According to r²SCAN on HSE06 geometries, W_Al in wurtzite aluminum nitride (P6₃mc) (charge +2, spin 1/2, about Cs symmetry, nucleus: Al with 4 N at 1.86 to 1.95 Å, 3.21 Å from the atom with the most spin, mean of 2 alike) has a quadrupole coupling eQVzz/h of ²⁷Al of 7.00 MHz and a net spin on the atom (in its Voronoi cell) of 0.006 electrons.